First-principles data

When Be2SbTaAs4 (space group #25) is calculated with DFT-PBEsol, the mean atomic volume is 21.7 Å3/atom.
When cubic perovskite MgSnO3 is calculated with DFT-PBE, the Hill shear modulus is 70.24 GPa, the Young's modulus E in the Hill approximation is 183.1 GPa, the C11 is 298.3 GPa, the C12 is 84.06 GPa and the C44 is 52.62 GPa.
We ran DFT-r2SCAN on SiSn (space group #15) and found that its ρ is 4.960 g cm⁻³, its average nearest-neighbor distance ⟨dNN⟩ is 2.490 Å, its cell length a is 9.956 Å, its length of lattice vector b is 7.393 Å, its lattice parameter c is 7.147 Å and its conventional unit-cell parameter β is 131.6 deg.
We ran HSE06@PBE on Al8As7Sb (space group #6) (+1% equibiaxial strain in (001)) and found that its computed Eg is 1.90 eV.